Relaxed structures from a DFT study of an N vacancy near the interface of SiO2 on the polar faces of Al0.25Ga0.75N

They can include metastable forms and reference structures, such as a clean host or a free molecule. Learned potentials proposed many of the starting structures, and made any amorphous part.

A periodic cell (Al40Ga118H12N149O146Si66, charge +3), relaxed in HSE06:
531
Lattice="11.0371 11.4701 0 -11.9201 11.4701 0 0.8757 -0.6175 24.9292" pbc="T T T"
N 2.292 8.819 0.436
N -2.975 7.183 0.49
N -9.16 8.845 0.45
N -3.417 18.652 0.485
N 5.447 7.962 0.621
N -6.838 11.07 0.591
N -2.072 4.158 0.682
N 3.313 5.737 0.712
N 0.159 6.439 0.699
N -6.041 7.939 0.691
N -2.498 15.634 0.691
N -5.662 16.372 0.741
N 5.806 16.359 0.744
N 2.868 17.201 0.726
N -0.263 17.92 0.718
N 7.814 10.344 0.821
N 6.795 13.385 0.843
N -1.086 1.14 0.943
N 1.051 3.402 0.856
N -0.717 9.561 0.855
N -3.678 10.333 0.851
N -10.016 11.896 0.881
N 1.446 11.881 0.855
N -1.525 12.61 0.921
N -4.68 13.383 0.867
N 3.69 14.184 0.923
N 0.608 14.869 0.856
N -1.144 21.034 0.862
N -7.77 14.174 0.951
Ga -3.443 5.414 1.241
Ga -1.183 7.71 1.229
Ga 4.064 9.219 1.174
Ga -7.366 9.309 1.212
N 4.594 11.039 1.18
Ga -3.874 16.877 1.248
Ga -1.606 19.183 1.235
Ga -0.318 4.696 1.332
Al 5.041 6.183 1.349
Ga 1.912 7.014 1.262
Ga -4.247 8.525 1.302
Ga 7.234 8.52 1.286
Al -10.4 10.074 1.281
Al 1.056 10.057 1.27
Ga -5.113 11.562 1.347
Ga 6.415 11.577 1.308
Ga -8.151 12.325 1.315
Ga 3.247 12.379 1.305
Ga -0.751 16.176 1.342
Ga 1.495 18.519 1.266
Ga -2.447 2.402 1.402
Ga 2.808 3.983 1.417
Al -1.978 10.863 1.432
Al 9.524 10.864 1.446
Al 0.161 13.131 1.45
Ga -2.891 13.865 1.394
Ga 2.353 15.471 1.423
Al 4.594 17.654 1.372
Al 0.617 1.664 1.466
Ga -5.995 14.647 1.492
Ga 5.47 14.646 1.496
N -3.436 5.458 3.239
N -1.197 7.726 3.214
N 7.167 8.499 3.249
N -7.357 9.236 3.22
N -10.358 9.993 3.202
N 1.118 9.988 3.206
Ga 4.58 11.007 3.221
N -3.869 16.93 3.24
N -1.635 19.197 3.217
N 0.64 1.652 3.33
N -0.302 4.691 3.28
N 5.026 6.222 3.264
N 1.967 7.006 3.258
N -4.307 8.494 3.255
N 4.094 9.139 3.256
N -2.02 10.802 3.31
N 9.464 10.797 3.32
N -5.132 11.566 3.3
N 6.404 11.581 3.339
N -8.178 12.334 3.29
N 0.193 13.12 3.322
N -2.935 13.884 3.343
N -0.736 16.168 3.291
N 4.579 17.697 3.278
N 1.542 18.498 3.257
N 2.821 4.006 3.357
N 3.248 12.379 3.352
N 8.544 13.886 3.352
N -5.997 14.68 3.406
N 5.475 14.678 3.416
N 2.378 15.485 3.363
Ga -1.137 1.134 3.922
Ga 1.044 3.447 3.94
Ga -2.077 4.226 3.911
Al -5.148 4.991 3.916
Al 3.275 5.753 3.893
Ga 0.159 6.48 3.863
Ga -2.96 7.233 3.89
Al -6.042 8.002 3.861
Al 5.443 7.974 3.863
Al 2.374 8.743 3.88
Al -9.075 8.772 3.88
Ga -0.694 9.504 3.857
Ga -3.81 10.282 3.909
Ga 7.689 10.275 3.912
Ga -6.89 11.028 3.915
Ga -9.951 11.806 3.875
Ga 1.497 11.8 3.873
Ga -1.595 12.601 3.914
Ga -7.784 14.132 3.939
Ga 3.687 14.157 3.947
Ga 0.599 14.916 3.938
Ga -2.515 15.684 3.918
Al -5.581 16.443 3.902
Al 2.833 17.243 3.9
Ga -0.261 17.96 3.872
Ga -3.391 18.697 3.889
Ga -1.108 20.972 3.853
Ga -4.699 13.347 3.958
Ga 6.786 13.363 3.965
N 3.247 5.77 5.811
N 0.172 6.452 5.843
N -2.949 7.259 5.847
N -6.051 8.037 5.776
N 5.45 8.015 5.789
N 2.379 8.725 5.824
N -0.693 9.519 5.813
N -9.97 11.819 5.822
N 1.476 11.802 5.833
N -5.568 16.433 5.805
N 5.893 16.454 5.819
N 2.804 17.258 5.807
N -3.387 18.728 5.85
N 1.979 20.223 5.809
N -1.11 20.975 5.807
N 1.003 3.455 5.876
N -2.024 4.245 5.864
N -3.846 10.315 5.87
N 7.66 10.299 5.885
N -6.869 11.017 5.883
N -1.612 12.585 5.855
N 9.886 12.589 5.868
N -4.72 13.311 5.896
N 6.777 13.359 5.912
N -7.796 14.129 5.882
N 3.691 14.174 5.897
N 0.567 14.919 5.879
N -2.466 15.689 5.869
N -0.242 17.929 5.85
Al 1.885 6.931 6.425
Al 1.494 18.48 6.422
Ga 0.642 1.631 6.475
Ga -2.424 2.463 6.462
Ga 2.789 3.953 6.456
Al -0.285 4.705 6.456
Ga -3.391 5.489 6.521
Ga 5.042 6.165 6.512
Ga -6.454 6.273 6.505
Ga -1.178 7.753 6.467
Ga -4.297 8.52 6.498
Ga 7.207 8.498 6.534
Al -7.321 9.266 6.451
Ga 1.034 10.028 6.497
Ga -2.049 10.782 6.451
Ga 9.527 10.771 6.457
Al -5.146 11.561 6.482
Ga -8.208 12.316 6.478
Ga 0.107 13.125 6.487
Ga -2.945 13.877 6.456
Ga -6.011 14.644 6.485
Ga 5.478 14.7 6.523
Ga 2.32 15.516 6.469
Al -0.731 16.181 6.453
Ga -3.82 16.936 6.517
Ga -1.598 19.213 6.466
Ga 0.647 21.512 6.461
Al 4.038 8.817 6.59
Al 6.785 11.703 6.64
Ga 2.953 12.622 6.603
N -0.288 4.673 8.339
N 1.94 6.969 8.318
N -0.727 16.145 8.336
N 1.496 18.443 8.322
N 0.656 1.582 8.417
N 2.816 3.927 8.389
N -1.19 7.78 8.414
N -7.291 9.24 8.365
N 4.177 9.234 8.369
N -10.403 10.103 8.424
N 1.072 10.105 8.444
N -2.029 10.773 8.385
N 9.446 10.771 8.388
N -5.151 11.585 8.378
N 6.332 11.584 8.395
N -8.241 12.363 8.43
N 3.235 12.373 8.441
N 0.222 13.054 8.42
N -2.933 13.86 8.373
N 8.54 13.856 8.377
N -6.046 14.705 8.437
N 2.377 15.403 8.395
N -1.635 19.25 8.412
N -3.434 5.452 8.472
N -6.41 6.256 8.498
N 5.065 6.253 8.496
N -4.335 8.489 8.463
N 7.142 8.484 8.483
N 5.436 14.713 8.462
N -3.878 16.921 8.467
Al -7.796 14.15 8.94
Ga -0.31 17.941 8.946
Ga 1.952 20.241 8.925
Ga 1.039 3.393 9.046
Ga -2.052 4.181 9.03
Ga 3.277 5.682 9.047
Ga 0.118 6.466 8.957
Ga 2.344 8.755 8.965
Ga -3.814 10.291 9.007
Ga -6.91 11.05 9.028
Ga 4.567 11.05 9.033
Ga -1.614 12.574 8.986
Ga 9.885 12.577 8.988
Ga -4.705 13.383 9.025
Al 3.693 14.197 8.983
Ga -2.495 15.637 9.019
Ga 2.841 17.181 9.044
Ga -2.958 7.252 9.114
Ga -0.711 9.544 9.107
Ga 7.7 10.253 9.056
Al -9.95 11.846 9.059
Al 1.495 11.839 9.104
Ga 6.781 13.429 9.074
Ga 0.592 14.875 9.052
Al -5.588 16.417 9.146
Ga -3.384 18.701 9.123
Ga -1.12 21.01 9.1
Al -6.048 8.022 9.157
Al 5.45 7.992 9.195
Al 5.889 16.451 9.156
N -7.828 14.203 10.772
N 3.649 14.207 10.797
N -2.042 4.107 10.932
N 0.164 6.489 10.874
N 2.362 8.684 10.872
N -3.773 10.297 10.919
N 7.706 10.295 10.949
N -1.61 12.589 10.88
N 9.857 12.589 10.882
N -2.482 15.579 10.924
N -0.279 17.964 10.868
N 1.925 20.165 10.855
N 0.992 3.308 10.987
N 3.207 5.726 11.018
N -6.942 11.029 11.012
N 4.533 11.03 10.996
N -9.918 11.866 11.008
N 1.568 11.866 11.026
N -4.66 13.39 10.971
N 6.812 13.39 10.999
N 0.555 14.785 10.988
N 2.764 17.203 11.018
N -2.935 7.247 11.051
N -6.129 8.083 11.146
N -0.641 9.589 11.097
N -5.603 16.407 11.1
N 5.876 16.41 11.109
N -3.38 18.716 11.057
N -1.082 21.057 11.091
Al 1.878 6.947 11.219
N 5.347 8.084 11.153
Al 1.438 18.435 11.195
Ga -0.278 4.671 11.538
Ga -5.12 11.585 11.518
Ga 6.359 11.583 11.54
Ga -8.103 12.48 11.518
Ga -0.724 16.149 11.53
Al 0.552 1.534 11.568
Ga -10.284 10.059 11.598
Ga 1.182 10.058 11.626
Ga -2.044 10.839 11.574
Ga 9.452 10.839 11.585
Ga 3.377 12.49 11.554
Al 0.108 13.018 11.575
Al -2.892 13.843 11.554
Al 8.592 13.846 11.569
Ga -6.097 14.55 11.578
Ga 5.378 14.569 11.606
Ga 2.753 3.886 11.651
Ga -3.312 5.415 11.674
Ga 7.228 8.536 11.714
Ga -4.255 8.55 11.686
Al -7.529 9.343 11.659
Al 3.944 9.339 11.666
Ga 2.301 15.381 11.665
Ga -3.755 16.874 11.669
Ga 4.973 6.208 11.818
Ga -1.143 7.742 11.757
Ga 4.531 17.699 11.818
Ga -1.577 19.211 11.754
O -6.868 13.444 13.02
O 4.597 13.429 13.031
O -8.803 9.735 13.11
O 2.649 9.745 13.104
O 0.209 0.902 13.165
H 2.804 3.789 13.173
O -0.204 12.402 13.177
O -2.59 13.606 13.239
H 2.362 15.262 13.184
O -0.105 5.145 13.269
H -0.922 7.849 13.274
O -4.981 11.407 13.284
O 6.461 11.381 13.303
O 8.871 13.592 13.252
O -0.547 16.615 13.262
H -1.38 19.326 13.273
O -2.788 5.229 13.382
O -3.949 8.924 13.449
O -3.232 16.704 13.378
O 7.502 8.911 13.478
O 4.961 6.054 13.637
O 4.511 17.495 13.636
O -2.398 11.043 13.711
O 9.049 11.033 13.742
Si -3.987 10.414 14.037
Si 9.844 12.536 13.967
Si -1.62 12.551 13.958
Si 7.464 10.401 14.067
Si -1.406 5.223 14.205
Si -1.848 16.692 14.197
O 3.227 7.681 14.616
Si -6.742 13.728 14.638
O 2.807 19.149 14.626
Si -8.478 9.263 14.688
Si 2.962 9.261 14.687
Si 4.726 13.728 14.652
O -5.568 14.868 14.77
O 5.915 14.853 14.77
O -7.082 10.014 14.911
O 4.354 10.022 14.901
Si 4.104 6.349 14.972
Si 3.672 17.813 14.978
O -8.218 14.169 15.126
O 3.255 14.177 15.138
O -1.325 3.981 15.228
O 2.973 5.209 15.233
O -1.412 6.534 15.185
O -1.768 15.457 15.225
O -1.852 18.006 15.175
O 2.536 16.682 15.268
O -0.851 1.439 15.493
O -6.34 12.467 15.543
O -1.298 12.916 15.491
O -4.566 10.48 15.554
O 6.866 10.468 15.582
O 5.122 12.467 15.557
O 1.14 3.217 15.702
O 0.694 14.694 15.71
Si 2.673 3.73 15.823
O -9.588 9.545 15.826
O 1.835 9.537 15.805
Si 2.225 15.203 15.848
O -3.748 5.554 15.889
Si -6.116 10.905 15.853
Si 5.312 10.901 15.86
O -4.2 17.043 15.882
Si -0.423 2.933 16.024
Si -0.87 14.409 16.026
Si -4.829 15.53 16.065
Si 6.655 15.516 16.068
O -6.457 6.564 16.341
Si -2.563 6.636 16.299
O 4.997 6.572 16.345
Si -3.005 18.113 16.282
O -2.882 8.229 16.536
O 8.613 8.243 16.513
O -0.611 9.633 16.638
O -1 21.065 16.623
O -3.812 14.472 16.737
O 7.667 14.451 16.744
O -6.025 15.733 17.14
O 5.454 15.716 17.137
Si 0.914 9.38 17.15
Si 0.523 20.839 17.161
Si 9.477 9.353 17.328
O -6.605 10.569 17.346
O 4.762 10.575 17.337
O 2.98 3.766 17.384
Si -2.052 9.366 17.355
O 2.524 15.212 17.413
O -0.885 3.02 17.584
O -2.914 10.712 17.639
O 8.648 10.725 17.607
O -1.331 14.506 17.584
Si 5.551 5.75 17.67
O -2.045 6.137 17.748
Si 5.121 17.209 17.666
O -2.494 17.625 17.739
O 1.04 7.925 17.897
O 0.651 19.388 17.912
Si -2.439 2.935 18.081
Si -2.887 14.415 18.078
O -10.102 10.527 18.238
O 1.38 10.53 18.216
O -4.586 6.242 18.495
O 6.884 6.264 18.495
Si 3.097 4.588 18.745
O 4.359 5.61 18.741
O 3.924 17.075 18.732
O -1.631 8.891 18.849
Si 2.671 16.047 18.766
O -2.058 20.355 18.835
O 1.789 5.521 18.938
Si -3.08 5.741 18.93
Si -6.585 11.02 18.897
Si 4.875 10.998 18.892
Si 8.003 11.47 18.906
O -3.081 13.036 18.87
O 8.403 13.019 18.88
Si -3.527 17.224 18.919
Si -3.489 11.487 18.965
O 1.363 16.976 18.98
O -2.928 4.127 19.075
O 6.433 11.319 19.058
O -7.466 12.372 19.093
O -3.376 15.615 19.069
Si 1.339 7.039 19.247
O -5.06 11.386 19.186
O 4.039 12.354 19.189
Si 0.943 18.508 19.269
Si 1.193 11.088 19.737
O 3.321 3.412 19.817
O 4.429 9.695 19.784
O -7.102 9.756 19.79
Si -10.294 11.07 19.765
O 2.939 14.883 19.847
O 2.083 1.129 20.006
O 2.566 7.779 19.997
O 1.617 12.632 19.952
O 2.176 19.227 20.021
Si -8.367 13.309 20.077
Si 3.093 13.305 20.124
Si -1.562 9.822 20.18
Si 9.913 9.818 20.16
O -0.328 10.854 20.181
O 11.106 10.891 20.16
O -2.6 6.46 20.291
O 0.066 6.866 20.252
O 8.548 10.695 20.257
O -2.856 10.762 20.271
O -3.036 17.949 20.277
O -0.355 18.37 20.255
Si -8.255 9.084 20.709
Si 3.213 9.08 20.679
O -9.447 10.174 20.805
O 2.108 10.249 20.772
Si -1.318 7.105 21.041
Si -1.748 18.582 21.028
O -1.462 8.696 21.315
O -1.929 20.176 21.309
O -7.583 13.357 21.489
O 3.758 13.314 21.605
O 5.475 11.395 21.685
O -6.102 11.235 22.089
O -7.848 8.67 22.236
O 3.615 8.683 22.213
Ga 6.548 10.255 22.423
O -1.811 17.933 22.544
O -1.382 6.454 22.561
Si -6.661 12.643 22.58
Si 4.822 12.589 22.558
O 6.147 8.661 23.033
O 5.396 4.262 23.216
O 1.57 7.278 23.225
O -5.32 8.645 23.173
O 4.917 15.642 23.245
O 0.007 4.254 23.283
O 2.785 4.713 23.349
O -0.42 15.778 23.297
O 1.118 18.803 23.272
O -1.266 1.886 23.407
O -2.699 4.052 23.371
O -4.056 6.262 23.409
O 7.412 6.272 23.351
O 7.873 10.85 23.427
O -5.482 13.443 23.361
O -1.656 13.405 23.387
O 5.986 13.373 23.358
O -3.109 15.604 23.408
O 2.334 16.183 23.357
O 1.586 0.899 23.526
O 4.687 6.663 23.528
Si 2.694 8.355 23.528
Ga -5.434 10.386 23.518
O 1.202 12.341 23.501
O 4.268 18.078 23.54
O 8.731 8.312 23.579
O -2.728 8.35 23.583
O -1.113 10.367 23.637
O -3.694 10.925 23.589
Si 2.269 19.865 23.556
Ga 1.2 5.546 23.665
Si -2.508 6.768 23.678
O 1.96 9.812 23.703
O -9.452 9.879 23.702
O 10.423 10.324 23.655
O 3.849 11.822 23.689
O -7.761 12.13 23.739
Ga -4.88 15.198 23.711
Ga 6.583 15.174 23.711
Ga 0.779 17.059 23.684
Si -2.945 18.183 23.666
Si -1.264 3.441 23.791
Si 4.23 5.112 23.835
Si -5.306 7.243 23.841
Si 6.177 7.266 23.767
Si -1.677 14.947 23.803
Si 3.785 16.554 23.849
Ga -0.148 0.59 23.888
Ga -0.569 12.074 23.86
Si 8.957 9.823 24.003
Si -2.587 9.877 24.009
Si 2.33 11.35 24.015
Si -9.168 11.428 24.052
H 7.627 12.77 24.749
H 1.955 2.754 24.762
H 0.105 9.047 24.765
H -3.842 12.727 24.773
H 4.685 13.603 24.839
H 1.513 14.24 24.761
H -0.31 20.517 24.772
H -6.799 13.584 24.867
